Task: estimate the HSE result for C replacing O near the interface of an amorphous Al2O3 layer on amorphous InGaZn4O7 (1.9 Å into the amorphous InGaZn4O7 from interface 1) (remark: one site in one model; shallow levels aren't counted; includes a wider rearrangement of the stack).
Answer: equilibrium charge state for E_F = E_VBM of a-InGaZn4O7 6 e and stable defect charge for the Fermi level at the bottom of the conduction band of amorphous InGaZn4O7 -2 e